HISS gives a regular Si-N bond near the interface of Si3N4 on the polar faces of GaN (1.1 Å into the amorphous Si3N4 from interface 2, the N face, (000-1), of GaN against Si3N4, total charge 0, reaction: Si-N + HF → Si-F + H-N) (remark: one path at one site in one model; the bonds that change differ from those named; may include a change elsewhere in the stack; not checked against measurements) an initial-state energy relative to the isolated neutral site and gas-phase HF of -0.38 eV, a transition-state energy relative to the isolated neutral site and gas-phase HF of 2.46 eV and an energy change from the isolated neutral site and gaseous HF to the final state of -1.01 eV.
PBEsol on rescaled r²SCAN geometries predicts that a freestanding 0.55-nm-diameter nanowire oriented along the [100] direction of Al (Fm-3m) (periodic cell containing 6 atoms) (remark: this method missed its lab check on elements' work functions; partly reconstructed from the ideal cut) has a work function of 3.77 eV.
B2GP-PLYP-D3(BJ)//ωB97X-D3(BJ) gives the gas-phase dissociative ionization e⁻ + BrF5 → BrF4⁺ + F + 2 e⁻ (remark: not checked against measurements) a reaction threshold energy from thermochemistry at 0 K of 13.19 eV.
RPBE//rev-vdW-DF2 gives SiH3Cl_ads → SiH3_ads + Cl_ads on silicon-terminated CoSi2(111) (remark: the reactant is unbound in this method, so this means little) a transition-state energy relative to the adsorbed reactant of 1.00 eV.
r²SCAN predicts that Al0.83Sc0.17N in the flat-layer P6_3/mmc-type hexagonal structure (planarity imposed), 12.5% of cation sites occupied by Gd (σ = 0, single SQS configuration, Al34Sc8Gd6N48) (remark: not checked against measurements) has a unit-cell dimension a of 3.458 Å and a lattice parameter c of 4.393 Å.
r²SCAN+rVV10 predicts that the reaction [C4H10O2Si]H* + Hf(NMe2)4 → [C4H10O2Si]Hf(NMe2)3* + HNMe2 (Hf(NMe2)4 = tetrakis(dimethylamido)hafnium) at a full inhibitor layer of butyltrihydroxysilane (bound by Si(nBu)(OH)3 + H* → SiC4H11O2* + H2O; 2.8 per nm²) on a-SiO2 with an OH site density of 4.1 sites/nm² (A = 1.45 nm² per cell) (remark: not checked against measurements; one patch of a glass that a learned potential made; the slab has a lower form) has an energy of the adsorbed products relative to the separated reactants of -2.03 eV and a ΔE_rxn (separated reactants → separated products) of -1.31 eV.
PBEsol predicts that the (201) twin boundary of monoclinic HfO2 (remark: not checked against measurements; the cut leaves faces that lie above the crystal's plain ones) has a W_sep of 2.55 J/m2.
HISS predicts that the point defect Tc_{i} in Si (spin-polarized, total moment 1 μB at charge state 0 and 2 μB at charge state -1) (remark: such values missed their lab check) has an E_em^vert (e⁻ capture, initial q = 0) of 0.17 eV, an optical ionization energy (vertical) for electron detrapping from charge -1 of 0.21 eV, a vertical optical emission energy, defect to valence band, charge -1 before capture of 1.21 eV and a vertical photoionisation energy for hole release from charge state 0 of 1.25 eV.
r²SCAN predicts that Na on Al's site in alpha-Al2O3 (R-3c) has a nearest-neighbour Na–O distance, charge state -1 of 2.03 Å, a Na off-site displacement, q = -1 of 0.17 Å, a nearest-neighbour Na–O distance, charge state -2 of 2.03 Å and a Na off-site displacement, q = -2 of 0.13 Å.
r²SCAN-D4//ωB97X-D3(BJ) gives the gas-phase dissociation WCp2H2 → WCpH2 + Cp (remark: not checked against measurements; a ground state's spin is unsure) a ΔE_diss(0 K) of 5.31 eV.
r²SCAN predicts that the Σ43 (335)[1-10] symmetric tilt grain boundary in rock-salt MgO (remark: from thin grains and few k-points, so it can be tenths of an eV off; the two grains' band edges are offset, which narrows the gap) has a highest occupied level minus bulk valence band maximum of 0.19 eV and a lowest unoccupied level minus the bulk CBM of -1.01 eV.
PBE0-D3(BJ) predicts that the gas-phase reaction TiCp(OMe)3 + H2O → Ti(OH)(OMe)3 + CpH (remark: not checked against measurements; the barrier from the reactants' complex may be much higher) has a Δ‡H (one step, 298 K, from separated reactants) of 73.1 kJ mol⁻¹ and an activation entropy at 298 K and 1 bar for a single step, relative to separated reactants of -155 J/(mol K).
r²SCAN+rVV10 gives the reaction AcOH → OAc* + H* (by O-H scission; AcOH = acetic acid) on a-TiO2 with an OH site density of 4.1 sites/nm² (A = 1.46 nm² per cell) (remark: one patch of a glass that a learned potential made) a r(H–O) for the bond formed, product structure of 0.98 Å and a r(O–Ti) for the bond formed, product structure of 2.16 Å.
r²SCAN predicts that 4H-SiC (P63mc) doped with germanium to 1.3×10²¹ cm⁻³ (2.78% of the carbon sites) (neutral dopants periodically arranged on quasi-cubic sites (4 Si neighbors, symmetry 3m), undoped lattice constants from r2SCAN, SOC omitted) (remark: not checked against measurements; another form is close in energy, and other methods may prefer it) has a v_doped/v_undoped (conduction band velocity, supercell folding corrected, at the filling level for one electron per dopant) of 0.99, an unfolded conduction band (CB) weight at the Fermi level for an electron density equal to the dopant density of 93 %, a fraction of conduction-band weight on germanium at the level one electron per dopant would fill to of 1.9 % and a fraction of the conduction band on the replaced host atom prior to doping, at the filling level for one electron per dopant of 1.1 %.
r²SCAN gives an O atom (bonded to 3 In and 1 Zn; to 2 In and 2 Zn without the defect; 2.92 Å from the defect) at an O vacancy holding one H (charge -1; as H on metal; the missing O was bonded to 2 In, 1 Ga and 1 Zn; nearest metals In at 1.6 Å, In at 2.0 Å, Zn at 2.2 Å, Ga at 3.3 Å and Ga at 3.4 Å) in InGaZnO4 in the amorphous phase (remark: not checked against measurements; a learned potential made the glass; metals trap two of the electrons, and in HSE06 such forms are almost never as stable as charge +1; without the cell's charged background, about 0.2 eV higher per unit of positive charge; with the core hole its sign may differ) an O 1s XPS binding energy shift (initial-state approximation) referenced to the mean of all O sites in the defect-free film of -0.16 eV and an O 1s BE shift (initial state only, same atom, defective minus pristine) of 0.35 eV.
PBE0-D3(BJ)/SMD//B3LYP-D4 predicts that the acid hydrolysis reaction of Si(OH)3-OAl(OH)2(H2O) with H3O⁺ (aqueous Si–O cleavage, Al silicate cluster model) (associative pathway, 3 additional explicit waters, etchant concentration 1 mol/L) (remark: this method missed its lab check; includes the metal's uptake of water; the metal may hold too few waters; forms with a further bridge, which can be much lower, were left out) has a Gibbs free energy of association of the separated reactants into the reactant complex at 25 °C of -21.6 kJ mol⁻¹, a free energy of intermediate 1 (adduct) at 25 °C with respect to the separated reactants of 47.7 kJ mol⁻¹, a ΔG of TS2 vs. separated reactants (H transfer, 25 °C) of 59.7 kJ mol⁻¹, a ΔG(separated reactants → adduct Int2) at 25 °C of 47.9 kJ mol⁻¹, a Gibbs free energy of TS3 (Si-O bond cleavage) relative to the separated reactants at 25 °C of 52.3 kJ mol⁻¹ and a G(product complex) − G(separated reactants) at 25 °C of 0.0 kJ mol⁻¹.
ωB97M-V//ωB97X-D3(BJ) gives anion fragmentation (V(SH)2⁻ → V(SH) + SH⁻, gas phase) (remark: not checked against measurements) a fragmentation energy at 0 K of 2.75 eV.
r²SCAN+rVV10//rev-vdW-DF2 gives the loss of one H atom from adsorbed N2H4 to the Rh(111) surface, leaving NH2NH* and H* (remark: the same calculation in rev-vdW-DF2 missed its lab check; the slab's lower magnetic state isn't used) a transition-state energy relative to the adsorbed reactant of 0.88 eV and an apparent activation energy relative to the gas-phase reactant of -0.88 eV.
r²SCAN + spin-orbit coupling + Boltzmann transport with a constant mean free path gives Ru3Sn7 (Im-3m) (r2SCAN structure) (remark: the same calculation in r2SCAN missed its lab check) an apparent carrier conc. n_Hall at 295 K (from magnitude of avg. R_H) of 0.575 ×10²² cm⁻³ and a ratio of Hall mobility to mean free path (in nm) at 295 K of 3.89 cm² V⁻¹ s⁻¹.
r²SCAN predicts that polar orthorhombic (Pca21) Hf0.5Zr0.5O2 with Sc on 6.25% of the cation sites and compensating vacancies on 1.56% of the O sites (Hf15Zr15Sc2O63 SQS (one configuration), (111) film strained biaxially by +1%, collective polarization reversal with role reversal of polar and spacer layers) (remark: the same calculation in r2SCAN+rVV10 missed its lab check; real films switch at far lower fields) has an intrinsic switching field from the maximum slope of the energy path, forward of 10.5 MV/cm and an intrinsic E_c from the steepest slope of the path (backward) of 10.1 MV/cm.
scalar-relativistic Hartree-Fock predicts that an isolated pair of neutral Ge and Ru atoms (lowest electronic state found, relative to the separate atoms) (remark: not checked against measurements) has an interaction energy at a separation of 1.3 Å of 41.89 eV, an interaction energy at a separation of 1.4 Å of 26.53 eV, an interaction energy at a separation of 1.5 Å of 16.51 eV, an interaction energy at a separation of 1.6 Å of 10.17 eV, an interaction energy at a separation of 1.8 Å of 3.585 eV and an interaction energy at a separation of 2 Å of 0.925 eV.
a collision-limit estimate on PBE0-D3(BJ) predicts that the gas-phase reaction AlBr3(NMe3) → AlBr3 + NMe3 (remark: not checked against measurements) has an upper-limit estimate of log10(k_∞ / s⁻¹) at T = 200 °C of -0.3, an upper-limit estimate of log10(k_∞ / s⁻¹) at T = 300 °C of 3.1 and an upper-limit estimate of log10(k_∞ / s⁻¹) at T = 400 °C of 5.4.
HSE06 predicts that the point defect Ga_{Hf} in HfZrO4 (Pc) (polar orthorhombic phase, Hf and Zr in alternate (001) planes, charge 0, spin 1/2, about C1 symmetry, nucleus: Ga with 6 O at 1.98 to 2.05 Å, part of the defect, 2.03 Å from the atom with the most spin) (remark: a lower, rearranged state exists) has a ⁶⁹Ga quadrupole coupling constant of 12.8 MHz, an electric field gradient asymmetry parameter of 0.66, a N↑ − N↓ in the atom's Voronoi cell of -0.009 electrons, a PAW-sphere s spin population of the atom of -0.005 electrons and an integrated p spin density inside the atomic PAW sphere of -0.007 electrons.
optB88-vdW//rev-vdW-DF2 predicts that the reaction cyclo[CH(SiH)CHCHCHCH]* → (Cp)* + SiH* on Si-terminated TaSi2(10-12) (remark: not checked against measurements) has a reaction energy for separately adsorbed reactants and products of 0.09 eV.